First-principles data

Within r2SCAN+rVV10, amorphous Si59Al41 oxynitride with 59% N (remark: a learned potential made the glass) is found to have a harmonic heat capacity (500 K) of 0.979 J/(g K) and a harmonic heat capacity (600 K) of 1.04 J/(g K).
Within r2SCAN+rVV10, amorphous Ga26Ge12Se62 (remark: a learned potential made the glass) is found to have a harmonic heat capacity (100 K) of 0.220 J/(g K), a harmonic heat capacity (150 K) of 0.267 J/(g K), a harmonic heat capacity (200 K) of 0.291 J/(g K), a harmonic heat capacity (250 K) of 0.303 J/(g K), a harmonic heat capacity (300 K) of 0.311 J/(g K) and a harmonic heat capacity (400 K) of 0.318 J/(g K).
Within r2SCAN+rVV10, a-Si0.68Ca0.32OxNy (N/(N+O) = 0.58) (remark: a learned potential made the glass) is found to have a harmonic heat capacity (100 K) of 0.235 J/(g K), a harmonic heat capacity (150 K) of 0.385 J/(g K), a harmonic heat capacity (200 K) of 0.512 J/(g K), a harmonic heat capacity (250 K) of 0.617 J/(g K), a harmonic heat capacity (300 K) of 0.703 J/(g K) and a harmonic heat capacity (400 K) of 0.828 J/(g K).
Within r2SCAN+rVV10, a-Si0.54Al0.25B0.14Ti0.07O1.805 (remark: a learned potential made the glass) is found to have a harmonic heat capacity (500 K) of 0.989 J/(g K) and a harmonic heat capacity (600 K) of 1.05 J/(g K).
a-Hf0.73Si0.27O2 was studied in r2SCAN+rVV10 (remark: a learned potential made the glass), where its harmonic heat capacity (100 K) equals 0.129 J/(g K), its harmonic heat capacity (150 K) equals 0.192 J/(g K), its harmonic heat capacity (200 K) equals 0.243 J/(g K), its harmonic heat capacity (250 K) equals 0.283 J/(g K), its harmonic heat capacity (300 K) equals 0.313 J/(g K) and its harmonic heat capacity (400 K) equals 0.355 J/(g K).
Within r2SCAN+rVV10, a-(Y2O3)0.122(Al2O3)0.22(SiO2)0.658 (remark: a learned potential made the glass) is found to have a harmonic heat capacity (100 K) of 0.235 J/(g K), a harmonic heat capacity (150 K) of 0.373 J/(g K), a harmonic heat capacity (200 K) of 0.488 J/(g K), a harmonic heat capacity (250 K) of 0.581 J/(g K), a harmonic heat capacity (300 K) of 0.657 J/(g K) and a harmonic heat capacity (400 K) of 0.768 J/(g K).
amorphous As28Sb10Te38Se24 was studied in r2SCAN+rVV10 (remark: a learned potential made the glass), where its harmonic heat capacity (500 K) equals 0.245 J/(g K) and its harmonic heat capacity (600 K) equals 0.246 J/(g K).
amorphous Co65B15Hf14Cr6 was studied in r2SCAN meta-GGA (remark: a learned potential made the glass), where its harmonic heat capacity (500 K) equals 0.350 J/(g K) and its harmonic heat capacity (600 K) equals 0.355 J/(g K).
a-Al0.86La0.08Y0.06OxNy (N/(N+O) = 0.3) was studied in r2SCAN+rVV10 (remark: a learned potential made the glass), where its harmonic heat capacity (100 K) equals 0.198 J/(g K), its harmonic heat capacity (150 K) equals 0.337 J/(g K), its harmonic heat capacity (200 K) equals 0.458 J/(g K), its harmonic heat capacity (250 K) equals 0.558 J/(g K), its harmonic heat capacity (300 K) equals 0.636 J/(g K) and its harmonic heat capacity (400 K) equals 0.744 J/(g K).
amorphous Fe64B23Y13 was studied in r2SCAN meta-GGA (remark: a learned potential made the glass), where its harmonic heat capacity (500 K) equals 0.473 J/(g K) and its harmonic heat capacity (600 K) equals 0.481 J/(g K).
Within r2SCAN+rVV10, a-As0.4Se0.4Ge0.2 (remark: a learned potential made the glass) is found to have a harmonic heat capacity (100 K) of 0.219 J/(g K), a harmonic heat capacity (150 K) of 0.267 J/(g K), a harmonic heat capacity (200 K) of 0.290 J/(g K), a harmonic heat capacity (250 K) of 0.303 J/(g K), a harmonic heat capacity (300 K) of 0.310 J/(g K) and a harmonic heat capacity (400 K) of 0.317 J/(g K).
Within r2SCAN+rVV10, a-Al0.57Si0.43O1.715 (remark: a learned potential made the glass) is found to have a harmonic heat capacity (500 K) of 0.994 J/(g K) and a harmonic heat capacity (600 K) of 1.05 J/(g K).
Within r2SCAN+rVV10, a-B–H (56 at.% B and 44 at.% H, 1.771 g/cm3) (remark: a learned potential made the glass; the glass is under strong stress) is found to have a harmonic heat capacity (500 K) of 2.25 J/(g K) and a harmonic heat capacity (600 K) of 2.52 J/(g K).
Within r2SCAN+rVV10, a-La0.88Si0.12OxNy (N/(N+O) = 0.18) (remark: a learned potential made the glass) is found to have a harmonic heat capacity (100 K) of 0.176 J/(g K), a harmonic heat capacity (150 K) of 0.243 J/(g K), a harmonic heat capacity (200 K) of 0.288 J/(g K), a harmonic heat capacity (250 K) of 0.318 J/(g K), a harmonic heat capacity (300 K) of 0.338 J/(g K) and a harmonic heat capacity (400 K) of 0.364 J/(g K).
Within r2SCAN+rVV10, a-Zr0.57Al0.32Nb0.11O1.895 (remark: a learned potential made the glass) is found to have a harmonic heat capacity (500 K) of 0.625 J/(g K) and a harmonic heat capacity (600 K) of 0.649 J/(g K).
Fe0.5Co0.4B0.1 amorphous alloy was studied in r2SCAN meta-GGA (remark: a learned potential made the glass; some cells are partly ordered), where its harmonic heat capacity (100 K) equals 0.235 J/(g K), its harmonic heat capacity (150 K) equals 0.325 J/(g K), its harmonic heat capacity (200 K) equals 0.375 J/(g K), its harmonic heat capacity (250 K) equals 0.405 J/(g K), its harmonic heat capacity (300 K) equals 0.423 J/(g K) and its harmonic heat capacity (400 K) equals 0.444 J/(g K).
amorphous B52H23N15Si10 at 2.345 g/cm³ was studied in r2SCAN+rVV10 (remark: a learned potential made the glass), where its harmonic heat capacity (500 K) equals 1.53 J/(g K) and its harmonic heat capacity (600 K) equals 1.68 J/(g K).
a-Si0.66B0.34O1.83 was studied in r2SCAN+rVV10 (remark: a learned potential made the glass), where its harmonic heat capacity (500 K) equals 1.03 J/(g K) and its harmonic heat capacity (600 K) equals 1.11 J/(g K).
Within r2SCAN+rVV10, amorphous Si48C24B17N11 at 2.721 g/cm³ (remark: a learned potential made the glass) is found to have a harmonic heat capacity (100 K) of 0.207 J/(g K), a harmonic heat capacity (150 K) of 0.382 J/(g K), a harmonic heat capacity (200 K) of 0.539 J/(g K), a harmonic heat capacity (250 K) of 0.670 J/(g K), a harmonic heat capacity (300 K) of 0.776 J/(g K) and a harmonic heat capacity (400 K) of 0.928 J/(g K).
Within r2SCAN+rVV10, a-Ge19Sb25Se56 (remark: a learned potential made the glass) is found to have a harmonic heat capacity (100 K) of 0.206 J/(g K), a harmonic heat capacity (150 K) of 0.241 J/(g K), a harmonic heat capacity (200 K) of 0.257 J/(g K), a harmonic heat capacity (250 K) of 0.265 J/(g K), a harmonic heat capacity (300 K) of 0.270 J/(g K) and a harmonic heat capacity (400 K) of 0.275 J/(g K).
Within r2SCAN+rVV10, a-B0.35Si0.33Al0.32OxNy (N/(N+O) = 0.38) (remark: a learned potential made the glass) is found to have a harmonic heat capacity (500 K) of 1.06 J/(g K) and a harmonic heat capacity (600 K) of 1.14 J/(g K).
Within r2SCAN+rVV10, a-O0.4545Hf0.1818Si0.1818N0.1818 (remark: a learned potential made the glass) is found to have a harmonic heat capacity (100 K) of 0.136 J/(g K), a harmonic heat capacity (150 K) of 0.206 J/(g K), a harmonic heat capacity (200 K) of 0.264 J/(g K), a harmonic heat capacity (250 K) of 0.312 J/(g K), a harmonic heat capacity (300 K) of 0.350 J/(g K) and a harmonic heat capacity (400 K) of 0.404 J/(g K).
Within r2SCAN+rVV10, a-Si0.77Zr0.18B0.05OxNy (N/(N+O) = 0.26) (remark: a learned potential made the glass) is found to have a harmonic heat capacity (500 K) of 0.831 J/(g K) and a harmonic heat capacity (600 K) of 0.884 J/(g K).
Within r2SCAN+rVV10, amorphous Si38Ba28Pb22Te12 oxide (remark: a learned potential made the glass) is found to have a harmonic heat capacity (500 K) of 0.405 J/(g K) and a harmonic heat capacity (600 K) of 0.420 J/(g K).
a-Ag17Ge47Se5Te31 was studied in r2SCAN+rVV10 (remark: a learned potential made the glass), where its harmonic heat capacity (500 K) equals 0.257 J/(g K) and its harmonic heat capacity (600 K) equals 0.258 J/(g K).
Within r2SCAN+rVV10, a-Al0.61Sr0.25Ti0.14O1.445 (remark: a learned potential made the glass) is found to have a harmonic heat capacity (100 K) of 0.235 J/(g K), a harmonic heat capacity (150 K) of 0.365 J/(g K), a harmonic heat capacity (200 K) of 0.473 J/(g K), a harmonic heat capacity (250 K) of 0.558 J/(g K), a harmonic heat capacity (300 K) of 0.625 J/(g K) and a harmonic heat capacity (400 K) of 0.715 J/(g K).
Within r2SCAN+rVV10, a-As34Sb8Te58 (remark: a learned potential made the glass) is found to have a harmonic heat capacity (100 K) of 0.182 J/(g K), a harmonic heat capacity (150 K) of 0.204 J/(g K), a harmonic heat capacity (200 K) of 0.214 J/(g K), a harmonic heat capacity (250 K) of 0.219 J/(g K), a harmonic heat capacity (300 K) of 0.222 J/(g K) and a harmonic heat capacity (400 K) of 0.224 J/(g K).
amorphous Ni50Ti28N22 was studied in r2SCAN meta-GGA (remark: a learned potential made the glass; the alloy has partly unmixed; some cells are partly ordered), where its harmonic heat capacity (100 K) equals 0.235 J/(g K), its harmonic heat capacity (150 K) equals 0.334 J/(g K), its harmonic heat capacity (200 K) equals 0.396 J/(g K), its harmonic heat capacity (250 K) equals 0.436 J/(g K), its harmonic heat capacity (300 K) equals 0.462 J/(g K) and its harmonic heat capacity (400 K) equals 0.494 J/(g K).
Within r2SCAN+rVV10, a-Ge8Sb27Se57Te8 (remark: a learned potential made the glass) is found to have a harmonic heat capacity (500 K) of 0.262 J/(g K) and a harmonic heat capacity (600 K) of 0.263 J/(g K).
Within r2SCAN+rVV10, a-La0.8Ti0.2O1.6 (remark: a learned potential made the glass) is found to have a harmonic heat capacity (500 K) of 0.411 J/(g K) and a harmonic heat capacity (600 K) of 0.420 J/(g K).
Within r2SCAN+rVV10, amorphous Hf58Al42 oxide (remark: a learned potential made the glass) is found to have a harmonic heat capacity (500 K) of 0.423 J/(g K) and a harmonic heat capacity (600 K) of 0.440 J/(g K).
Within r2SCAN+rVV10, a-Hf0.56Zr0.39Ti0.05O2 (remark: a learned potential made the glass) is found to have a harmonic heat capacity (100 K) of 0.135 J/(g K), a harmonic heat capacity (150 K) of 0.205 J/(g K), a harmonic heat capacity (200 K) of 0.261 J/(g K), a harmonic heat capacity (250 K) of 0.303 J/(g K), a harmonic heat capacity (300 K) of 0.333 J/(g K) and a harmonic heat capacity (400 K) of 0.372 J/(g K).